DFT results

cubic CsRbCa$_{2}$F$_{6}$ [Fm$\bar{3}$m, cubic]
functional: r2SCAN0
V/N: 18 A^3/atom

CsNaCdTe2 [I-4m2]
functional: DFT-r2SCAN
calculated bandgap energy: 1.7 eV

orthorhombic TaVO$_{4}$ [Cmmm, orthorhombic]
functional: DFT-r2SCAN
ρ: 7.40 g cm⁻³
formation energy ΔE$_{cp}$ relative to the most competing phases: 46 meV/atom
cohesive energy (E$_{coh}$): 6.90 eV per atom

orthorhombic KSi$_{2}$O$_{3}$N [Ama2, orthorhombic]
functional: DFT-PBE
formation enthalpy: -2.2 eV per atom

CsMoF4 [Immm]
functional: DFT-r2SCAN
V/N: 19 A^3/atom

monoclinic Ca$_{4}$BiO(BO$_{3}$)$_{3}$ [Cm, monoclinic]
functional: DFT-r2SCAN
average discharge voltage to a 1.5 V cutoff vs. Li metal: 2.17 V
lithium storage capacity with a lower cutoff voltage of 1.5 V: 143 mAh/g
ΔV/V$_{0}$ after Li uptake to a lower cutoff of 1.5 V: 9 %

AuCu3-type LuPd$_{3}$
functional: DFT-r2SCAN
K$_{0}$: 149 GPa

Mg2BN2F [Imm2]
functional: DFT-r2SCAN
calculated smallest direct gap: 4.03 eV

cubic perovskite RbPbCl3 [Pm-3m]
functional: DFT-r2SCAN
G: 10 GPa
E-modulus: 25 GPa

cubic AgBr [Pm$\bar{3}$m, cubic]
functional: DFT-HSE06
calculated bandgap energy: 0.4 eV
measured: AgBr (Fm-3m): band gap 2.81 eV (approximate)

La3CeO4Cl4 [P4mm]
functional: r2SCAN+D3
formation enthalpy: -3.5 eV per atom

tetragonal RaSrTe$_{4}$ [I422, tetragonal]
functional: r2SCAN+rVV10
magnetization M: 0.0 μ_B/atom

cubic RbTlCl$_{2}$ [Fm$\bar{3}$m, cubic]
functional: DFT-r2SCAN
formation enthalpy: -1.7 eV per atom

tetragonal Fe$_{2}$F$_{7}$ [I4/mmm, tetragonal]
functional: r2SCAN+U
V/N: 13 A^3/atom

tetragonal SrBiSe$_{2}$F [P4/nmm, tetragonal]
functional: r2SCAN+rVV10
V/N: 25 A^3/atom

orthorhombic BaRuO$_{2}$N [Imma, orthorhombic]
functional: DFT-r2SCAN
magnetization M: 0.0 μ_B/atom